Simulation summary

Task: estimate the PBEsol0 result for Sn2HfS4Se2 [Cm] (ε_biax = -1.2% in the (001) plane).
Answer: calculated band gap 1.7 eV

Task: estimate the DD-RSH-CAM result for AlGaScN3 [I4mm] (pressure: 8 GPa).
Answer: calculated band gap 2.1 eV

Q: What does DFT-r2SCAN give for GaZn2CaSi [I-4m2] (same cell size and shape as CaZn2AlSi)?
A: The calculated band gap is 0.0 eV.

Task: estimate the DFT-HSE06 result for AlPt3 [R-3m].
Answer: calculated band gap 0.0 eV

Task: estimate the r2SCAN+D4+SOC result for Ga5NAs4 [I-4m2].
Answer: calculated band gap 0.3 eV

Task: estimate the sX-LDA result for Au2Ag2Sr [I4/mmm].
Answer: calculated band gap 0.0 eV

Task: estimate the AK13 result for Ge3Si5C8 [P3m1].
Answer: calculated band gap 2.2 eV

Task: estimate the GW (G0W0 from HSE06) result for MgSr2P2 [Cmc21].
Answer: calculated band gap 2.3 eV

Task: estimate the DFT (LDA) result for ZnGaCu [P4/nmm] (same cell size and shape as CuGaAl).
Answer: calculated band gap 0.0 eV

Task: estimate the DFT-HSE06 result for GeSi2 [I-4m2] (ε_biax = -2% in the (001) plane).
Answer: calculated band gap 0.9 eV

Q: What does vdW-DF-cx give for Sn4AgAu [P2/m]?
A: The calculated band gap is 0.0 eV.

Task: estimate the DFT-HSE06 result for Mg2STe [R-3m].
Answer: calculated band gap 1.0 eV

Q: What does DFT-HSE06 give for TaNbMoP3 [Cm]?
A: The calculated band gap is 0.0 eV.

Q: What does DFT-HSE06 give for LuFCl2 [C2/c] (pressure: 12 GPa)?
A: The calculated band gap is 6.4 eV.

Task: estimate the TM result for AuAg2Zn [I4/mmm].
Answer: calculated band gap 0.0 eV

Task: estimate the DFT-PBEsol result for BiYNa2Te4 [P2/m] (ε_biax = +2% in the (100) plane).
Answer: calculated band gap 1.2 eV

Q: What does BEEF-vdW give for CoTaGe [P4/nmm]?
A: The calculated band gap is 0.0 eV.

Q: What does DD-r2SCANH+SOC give for Ga3Ca3Ge2SbO14 [P321] (same cell size and shape as Sr3Ga3Ge2SbO14)?
A: The calculated band gap is 6.3 eV.

Task: estimate the DFT-HSE06 result for Ca4ScGa5O13 [I-4].
Answer: calculated band gap 4.9 eV

Q: What does DFT-HSE06 give for TiNbGe2 [P2/m] (same cell size and shape as HfTiGe2)?
A: The calculated band gap is 0.0 eV.

Q: What does HSE03+SOC give for CoIrRuNb [Pmmm] (ε_biax = -0.8% in the (001) plane)?
A: The calculated band gap is 0.0 eV.

Q: What does vdW-DF2 give for tin diselenide (SnSe2) [I-42d] (uniaxial strain ε = -1.5% along [110]) (remark: doubtful: it relaxed to a cell whose proportions differ from the given one's by over 8%)?
A: The calculated band gap is 0.5 eV.
When unstrained SnSe2 (P-3m1) is measured, the band gap is 1.05 eV (approximate value).

Task: estimate the r2SCAN+rVV10 result for Zr3Te2S2Se2 [Cm].
Answer: calculated band gap 0.0 eV

Q: What does DFT (LDA) give for Co3Sn2Ge2 [Immm]?
A: The calculated band gap is 0.0 eV.